First-principles data

- CsKAg$_{2}$O$_{4}$ (cesium potassium silver oxide) [C2, #5], -1% (001) biaxial strain: SCAN+rVV10 energy relative to the unstrained cell 0.900 meV/atom, mean in-plane stress, positive in tension -0.505 GPa
- CsCdTlCl6 [P312], +0.75% biaxial strain in the (0001) plane: rev-vdW-DF2 energy relative to the unstrained cell 0.399 meV/atom, mean in-plane stress, positive in tension 0.190 GPa
- SnGeSi [P$\bar{3}$m1, #164], +1.5% (0001) biaxial strain: GFN1-xTB (tight binding) energy relative to the unstrained cell 3.818 meV/atom, mean in-plane stress, positive in tension 1.534 GPa
- Cs2SeI4 [I4/mmm], +2.4% biaxial strain in the (001) plane: r2SCAN+D3(BJ) energy relative to the unstrained cell 2.404 meV/atom, mean in-plane stress, positive in tension 0.306 GPa
- zinc-blende BAs, uniaxial strain ε = +1% along [001]: GGA-PBEsol energy relative to the unstrained cell 1.022 meV/atom, uniaxial stress, positive in tension 2.475 GPa
- RbBrF$_{2}$ [P6$_{3}$/mmc, #194], shear strain of +0.75% between the [0001] and [1$\bar{1}$00] directions: vdW-DF3-opt2 energy relative to the unstrained cell -0.010 meV/atom, shear stress -0.017 GPa
- GaAl$_{3}$N$_{3}$P [Amm2, #38], uniaxial strain ε = -1% along [010]: mBEEF energy relative to the unstrained cell 1.016 meV/atom, uniaxial stress, positive in tension -2.399 GPa
- SrPb$_{5}$Te$_{6}$ (strontium lead telluride) [C2/m, #12], +1.5% (010) biaxial strain: r2SCAN+rVV10 energy relative to the unstrained cell 3.892 meV/atom, mean in-plane stress, positive in tension 1.165 GPa
- LaIn$_{2}$BiTe$_{4}$ (lanthanum indium bismuth telluride) [P2/m, #10], +2.4% (001) biaxial strain: GGA-PBEsol energy relative to the unstrained cell 4.467 meV/atom, mean in-plane stress, positive in tension 0.897 GPa
- Sr2CN2F2 [P-3m1], +0.5% uniaxial strain along [1-100]: r²SCAN energy relative to the unstrained cell 0.095 meV/atom, uniaxial stress, positive in tension 0.360 GPa
- MnCo$_{2}$Ga$_{3}$ intermetallic [P4/mmm, #123], -1.2% (110) biaxial strain: PET-OMat-S (machine-learned potential) energy relative to the unstrained cell 2.648 meV/atom, mean in-plane stress, positive in tension -2.907 GPa
- Cs$_{2}$SnHgBr$_{6}$ (cesium tin mercury bromide) [R$\bar{3}$, #148], +3.6% (0001) biaxial strain: vdW-DF energy relative to the unstrained cell 10.20 meV/atom, mean in-plane stress, positive in tension 1.175 GPa